First-principles data

At the ωB97X-D3(BJ) level, the prereaction complex for gas-phase formation of InClI2 and HCl from InCl2I and HI by protonolysis (spin multiplicity 1) shows a length of the In–Cl bond that is cleaved in the reaction of 2.32 angstrom, an indium-chlorine bond order from Mayer analysis for the bond that the reaction breaks of 0.97, a length of the H–I bond that is cleaved in the reaction of 1.61 angstrom, a hydrogen-iodine bond order from Mayer analysis for the bond that the reaction breaks of 0.96, an In-I bond distance (bond that forms during the reaction) of 2.96 angstrom and a MBO of the In–I bond that forms in the reaction of 0.37.

At the rev-vdW-DF2 level, the band of the antisymmetric deformation of CH3 bonded to Al (2 modes per cell) at the reacting site after the step AlHMe2 → AlMe2* + H* on clean Mo(110) (cell covering 1.1 square nanometres) (remark: not checked against measurements; the product may have lower forms) shows an IR intensity per cell from the dynamic dipole normal to the surface of 0.7 km/mol.

At the r2SCAN+rVV10 level, one Cl2 molecule in OSG network (SiCOH) of composition Si22C22O33H66 with as many CH3 groups as silicon atoms (most stable site in a single supercell, center 2.24 Å from the nearest unperturbed host atom, shortest guest–host distance d(Cl–O) = 2.68 Å) (remark: not checked against measurements; the glass is a bond-switching model; for the intact gas, which may also react with the glass) shows an incorporation energy E_inc (free-gas reference, negative means bound) of -0.38 eV and a change in zero-point energy on dissolution of 0.03 eV.

At the r2SCAN+rVV10 on r2SCAN geometries level, cleavage along a (111) plane doped with Au at Ir sites in Ir (Fm-3m) (3.91 Au atoms/nm² (1 per 4 primitive surface cells), charge-neutral supercell, cleaved between atomic layers 2.22 Å apart) (remark: not checked against measurements) shows a Griffith work of fracture after relaxation (both fracture surfaces together) of 4.99 J m⁻².

At the ωB97M-V/C-PCM//B3LYP-D4 level, the F⁻-induced scission of the Ti–O bond of TiF3-OSi(OH)3 (a model cluster for Ti silicate) in water (microsolvated by 3 extra waters, 1 mol/L etchant, metal binds the entering ligand first) (remark: this method missed its lab check; the metal has fewer neighbors than in many solids, so may react far more easily than its film; the metal may hold too few waters; ωB97M-V's barriers on metals are below measured ones; forms with a further bridge, which can be much lower, were left out) shows a free energy of activation ΔG_act (25 °C, max. rise from reactants or any prior minimum) of 43.5 kJ/mol and a per-bond log10 TST rate (rate in s⁻¹) for 1 M etchant at T = 25 °C of 5.2.

At the LDA on PBEsol geometries level, randomly placed Si atoms on Zr sites in ZrN (Fm-3m) (5.8 per 100 lattice sites, or 12% of the Zr sites) shows a density of states at the Fermi level of 0.32 states/(eV atom).

At the r2SCAN on HSE06 geometries level, S on the N site paired with a vacant N site in wurtzite GaN (P6_3mc) (q = +1, S = 1/2, approximately C1 symmetry) shows a combined contribution of all gallium atoms to the net spin magnetisation of 0.62 electrons, a combined contribution of all nitrogen atoms to the net spin magnetisation of 0.38 electrons and a combined contribution of all sulfur atoms to the net spin magnetisation of 0.00 electrons.

At the RPBE//r2SCAN+rVV10 level, the reaction GeH4(g) → GeH3* + H* (dissociative adsorption; GeH3 goes to the In atom and H to the P atom) at the two atoms of one dimer (bare In and bare P) on clean InP(001)-2×4 with mixed dimers (2.77 nm² cell) (remark: r2SCAN+rVV10 missed its lab check on barriers) shows a forward barrier from the adsorbed state of 0.84 eV, a barrier height measured from the separated reactants of 0.96 eV, a barrier ΔE‡ to the back reaction of 1.50 eV and an overall energy barrier (largest rise from any state to a subsequent one) of 0.96 eV.

At the PBEsol on r2SCAN+rVV10 geometries level, (111)-oriented polar orthorhombic Hf0.5Zr0.5O2 (space group Pca2_1) between short-circuited (0001)-oriented ruthenium electrodes (6 cation planes thick, ordered alloy, hcp Ru strained to fit the film, abrupt single-domain model, polarization counted from cubic fluorite, with Mo in place of all the outermost cations and 1 O added for each outermost cation at its top interface, polarized away from the top interface) (remark: not checked against measurements) shows a change in electron barrier height at the top interface relative to the stoichiometric interface of 0.62 eV.

At the HSE06 on r2SCAN geometries level, boron on the carbon site at the undissociated 60° dislocation in C (Fd-3m) (Burgers vector 1/2⟨110⟩, line along ⟨110⟩, glide plane (111), core structure: glide set, with a 5/7 ring and its core atoms paired along the line, one defect per 10.1 Å of line) (remark: not checked against measurements) shows a thermodynamically stable defect charge state at the core, midgap Fermi level of -1 e and a thermodynamically stable defect charge state in bulk, midgap Fermi level of -1 e.

At the r2SCAN-D4//ωB97X-D3(BJ) level, the gas-phase ion-pair formation e⁻ + Ir(iPr-amd)(C2H4) → Ir(C2H4)⁻ + iPr-amd⁺ (rearranged) + e⁻ (iPr-amd: N,N'-diisopropylacetamidinato) (remark: not checked against measurements; a ground state's spin is unsure) shows a thermochemical threshold at 0 K of 8.63 eV.

At the HSE06 ΔSCF on r2SCAN+rVV10 geometries level, a surface Hf atom (bonded to 3 O and 4 F, and to Cl of the adsorbate; 2.7 Å below the adsorbate-free surface's top heavy atom) beside intact adsorbed HCl on amorphous HfO2 surface with F at an areal density of 6.7 atoms/nm² (at a coverage of 0.84/nm²) (remark: its lab check passed, but had no case like this; one small patch, and a learned potential made the glass; the surface is metastable, as it has a lower form; at best metastable, as a reacted form is lower; less sure for a transition metal in a compound) shows a Hf 4f7/2 core-level shift with respect to the substrate line of 0.97 eV.